DFT results

crystal	case	method	remark	result
a-GaZnO (Ga:Zn = 1:2)	O atom (bonded to 2 Ga and 2 Zn; 3.96 Å from the defect) at interstitial H (charge -1; as a hydroxyl; nearest metals Ga at 2.3 Å, Zn at 2.4 Å, Zn at 2.6 Å, Zn at 2.7 Å and Zn at 3.0 Å)	r²SCAN	such values missed their lab check; a learned potential made the glass; metals trap two of the electrons, and in HSE06 such forms are almost never as stable as charge +1; includes a lasting rearrangement of the glass	¹⁷O quadrupole coupling C_Q (eQV_zz/h) 3.08 MHz; ηQ 0.57
amorphous Ga-Zn oxide (Ga:Zn = 1:5)	O atom (bonded to 4 Zn; 3.17 Å from the defect) at interstitial H (charge -1; as H on metal; nearest metals Zn at 1.7 Å, Zn at 1.8 Å, Zn at 2.9 Å, Zn at 3.0 Å and Ga at 3.1 Å)	r²SCAN	such values missed their lab check; a learned potential made the glass; usually not the lowest form at this charge	¹⁷O quadrupole coupling C_Q (eQV_zz/h) 2.56 MHz; ηQ 0.81
amorphous In-Ga-Zn-O (In:Ga:Zn = 10:1:1)	O atom (bonded to 4 In; 3.53 Å from the defect) at interstitial H (charge +1; as a hydroxyl; nearest metals In at 2.6 Å, Ga at 2.7 Å, In at 2.7 Å, In at 3.3 Å and In at 3.4 Å)	r²SCAN	such values missed their lab check; a learned potential made the glass; includes a lasting rearrangement of the glass	¹⁷O quadrupole coupling C_Q (eQV_zz/h) -2.67 MHz; ηQ 0.56
a-InGaO (In:Ga = 3:1)	O atom (bonded to 1 In and 2 Ga; 2.69 Å from the defect) at an O vacancy (charge 0; the missing O was bonded to 3 In and 1 Ga; nearest metals In at 1.8 Å, In at 2.0 Å, Ga at 2.1 Å, In at 2.7 Å and Ga at 3.7 Å)	r²SCAN	such values missed their lab check; a learned potential made the glass; it may ionize in a larger cell	¹⁷O quadrupole coupling C_Q (eQV_zz/h) 5.32 MHz; ηQ 0.60
a-InGaO (In:Ga = 1:2)	O atom (bonded to 1 In and 2 Ga; 2.32 Å from the defect) at interstitial H (charge -1; as a hydroxyl; nearest metals Ga at 2.4 Å, Ga at 2.6 Å, In at 2.6 Å, Ga at 2.7 Å and In at 3.0 Å)	HSE06 on r²SCAN geometries	such values missed their lab check; a learned potential made the glass; metals trap two of the electrons, and in HSE06 such forms are almost never as stable as charge +1	¹⁷O quadrupole coupling C_Q (eQV_zz/h) 5.27 MHz
amorphous In-Ga-Zn-O (In:Ga:Zn = 1:1:2)	O atom (bonded to 1 In, 1 Ga and 1 Zn; 3.08 Å from the defect) at interstitial H (charge -1; as a hydroxyl; nearest metals Zn at 2.4 Å, Zn at 2.4 Å, Zn at 2.5 Å, Zn at 2.8 Å and In at 2.9 Å)	r²SCAN	such values missed their lab check; a learned potential made the glass; it may ionize in a larger cell; metals trap two of the electrons, and in HSE06 such forms are almost never as stable as charge +1; includes a lasting rearrangement of the glass	¹⁷O quadrupole coupling C_Q (eQV_zz/h) 5.01 MHz; ηQ 0.35
amorphous-phase In2O3	O atom (bonded to 3 In at 2.07 to 2.11 Å) (the lower in coupling of 2 such), defect-free, quenched sample 7	r²SCAN	such values missed their lab check; a learned potential made the glass	¹⁷O quadrupole coupling C_Q (eQV_zz/h) 4.75 MHz; ηQ 0.38
a-InGaO (In:Ga = 2:1)	O atom (bonded to 2 In and 1 Ga at 1.82 to 2.14 Å), defect-free, quenched sample 5	r²SCAN	such values missed their lab check; a learned potential made the glass	¹⁷O quadrupole coupling C_Q (eQV_zz/h) 4.94 MHz; ηQ 0.48
amorphous In-Ga oxide (In:Ga = 1:5)	O atom (bonded to 3 Ga; 3.91 Å from the defect) at an O vacancy (charge +2; the missing O was bonded to 1 In and 2 Ga; nearest metals Ga at 2.2 Å, Ga at 2.4 Å, Ga at 2.8 Å, Ga at 2.8 Å and In at 2.9 Å)	HSE06 on r²SCAN geometries	such values missed their lab check; a learned potential made the glass; the sign means little, as η is near 1	¹⁷O quadrupole coupling C_Q (eQV_zz/h) 5.02 MHz
amorphous In-Ga-Zn-O (In:Ga:Zn = 2:1:3)	O atom (bonded to 2 Ga and 1 Zn; 2.94 Å from the defect) at interstitial H (charge -1; as H on metal; nearest metals Zn at 1.7 Å, Ga at 1.8 Å, In at 2.6 Å, Ga at 3.0 Å and Zn at 3.0 Å)	HSE06 on r²SCAN geometries	such values missed their lab check; a learned potential made the glass; usually not the lowest form at this charge	¹⁷O quadrupole coupling C_Q (eQV_zz/h) 5.75 MHz
amorphous In-Ga-Zn-O (In:Ga:Zn = 1:4:1)	O atom (bonded to 3 Ga; 2.86 Å from the defect) at an O vacancy holding one H (charge -1; as H on metal; the missing O was bonded to 1 In and 2 Ga; nearest metals Ga at 1.8 Å, Ga at 2.0 Å, In at 2.5 Å, Zn at 3.3 Å and Ga at 3.4 Å)	LAK on r²SCAN geometries	such values missed their lab check; a learned potential made the glass; it may ionize in a larger cell; metals trap two of the electrons, and in HSE06 such forms are almost never as stable as charge +1	¹⁷O quadrupole coupling C_Q (eQV_zz/h) 5.12 MHz
a-GaZnO (Ga:Zn = 2:1)	O atom (bonded to 3 Ga at 1.87 to 1.93 Å) (the lower in coupling of 2 such), defect-free, quenched sample 6	HSE06 on r²SCAN geometries	such values missed their lab check; a learned potential made the glass	¹⁷O quadrupole coupling C_Q (eQV_zz/h) 6.17 MHz
amorphous-phase Ga2O3	O atom (bonded to 3 Ga; 2.70 Å from the defect) at an O vacancy (charge 0; the missing O was bonded to 3 Ga; nearest metals Ga at 1.6 Å, Ga at 1.7 Å, Ga at 1.8 Å, Ga at 3.2 Å and Ga at 3.4 Å)	r²SCAN	such values missed their lab check; a learned potential made the glass	¹⁷O quadrupole coupling C_Q (eQV_zz/h) 6.05 MHz; ηQ 0.04
amorphous In-Ga-Zn-O (In:Ga:Zn = 1:3:2)	O atom (bonded to 1 In, 1 Ga and 2 Zn; 3.26 Å from the defect) at an O vacancy (charge 0; the missing O was bonded to 2 Ga and 2 Zn; nearest metals Zn at 1.5 Å, Ga at 1.5 Å, Zn at 2.3 Å, Ga at 2.3 Å and Ga at 3.5 Å)	HSE06 on r²SCAN geometries	such values missed their lab check; a learned potential made the glass	¹⁷O quadrupole coupling C_Q (eQV_zz/h) -2.68 MHz
a-GaZnO (Ga:Zn = 5:1)	O atom (bonded to 2 Ga and 1 Zn; 3.35 Å from the defect) at an O vacancy (charge +2; the missing O was bonded to 2 Ga and 1 Zn; nearest metals Zn at 2.2 Å, Ga at 2.4 Å, Ga at 2.9 Å, Zn at 3.3 Å and Ga at 3.3 Å)	HSE06 on r²SCAN geometries	such values missed their lab check; a learned potential made the glass; includes a lasting rearrangement of the glass	¹⁷O quadrupole coupling C_Q (eQV_zz/h) 5.65 MHz
amorphous In-Ga oxide (In:Ga = 1:1)	O atom (bonded to 4 In at 2.12 to 2.26 Å), defect-free, quenched sample 5	r²SCAN	such values missed their lab check; a learned potential made the glass; the sign means little, as η is near 1	¹⁷O quadrupole coupling C_Q (eQV_zz/h) 2.69 MHz; ηQ 0.93